Simulation summary

| compound | space group | system | functional | result |
|---|---|---|---|---|
| CaNi₃ZnAl | P2/m, monoclinic | uniaxially strained by -0.5% along [100] | DFT (r2SCAN) | maximum distance from Zn to its first-shell neighbors 2.596 Å; mean strain normal to the load axis 0.144 % |
| ordered Zn₀.₅Cd₀.₅N₆ | P1, triclinic | - | DFT (r2SCAN) | maximum distance from Zn to its first-shell neighbors 2.012 Å |